Computed values

According to DFT-PBE, Hf2N2S [P-3m1] has a formation energy per atom of -1.69 eV per atom.

According to PBE+U, LiV2O4 [Imma] has a formation energy per atom of -2.50 eV per atom.

At the PET-OMat-S (machine-learned potential) level, FeNbSe4 [P-6m2] (remark: doubtful: it includes the strain energy of another functional's geometry) shows a formation energy per atom of -0.50 eV per atom.

According to SevenNet-l3i5 (machine-learned potential), RuIr2 [P-3m1] has a formation energy per atom of -0.01 eV per atom.

At the DFT (LDA) level, GaBNSb [P3m1] (remark: doubtful: it includes the strain energy of another functional's geometry) shows a formation energy per atom of -0.06 eV per atom.

At the MACE-MPA-0 (machine-learned potential) level, PtRhCo2 [R-3m] shows a formation energy per atom of 0.02 eV per atom.

According to rev-vdW-DF2, MoWTe4 [P-3m1] has a formation energy per atom of -0.15 eV per atom.

At the PBE+D3(BJ) level, α-cadmium diphosphide (remark: doubtful: it includes the strain energy of another functional's geometry) shows a formation energy per atom of -0.09 eV per atom.

At the MACE-MPA-0+D3(BJ) (machine-learned potential) level, PbSrZr2O6 [Pmm2] shows a formation energy per atom of -3.04 eV per atom.

According to PET-OMat-S (machine-learned potential), Ta3Si3C5 [Cm] has a formation energy per atom of 0.15 eV per atom.

According to PET-MAD-S 1.6 (machine-learned potential), Hg2BiCl [R3m] has a formation energy per atom of -0.17 eV per atom.

According to PBE+U, Y3Sb3V2O14 [C2] has a formation energy per atom of -2.74 eV per atom.